crystal; symmetry; system; functional; nearest-neighbor C-Te distance (charge state -1) [angstrom]; off-center displacement of C (charge state -1) [angstrom]
rhombohedral Bi2Te3; R-3m; substitutional C impurity at the Bi site; HSE06; 2.17; 0.85